Simulation summary

PdHf$_{8}$Ge$_{4}$Te$_{8}$ (R$\bar{3}$m)
functional: DFT-r2SCAN
compression modulus: 59 GPa

Zr$_{35}$Po (P$\bar{6}$m2)
functional: DFT-r2SCAN
compression modulus: 94 GPa

Cu$_{2}$Se (P42$_{1}$2)
functional: DFT-r2SCAN
compression modulus: 26 GPa

SrZr$_{3}$Sb$_{4}$ (Fmmm)
functional: DFT-r2SCAN
compression modulus: 55 GPa

WO$_{2}$ (I4/m)
functional: DFT-r2SCAN
compression modulus: 166 GPa

Zn$_{3}$BeS$_{4}$ (P$\bar{4}$3m)
functional: r²SCAN+rVV10
compression modulus: 85 GPa

YInS$_{2}$ (C2)
functional: r²SCAN+rVV10
compression modulus: 40 GPa

KHf$_{4}$N$_{5}$ (R$\bar{3}$m)
functional: DFT-r2SCAN
compression modulus: 179 GPa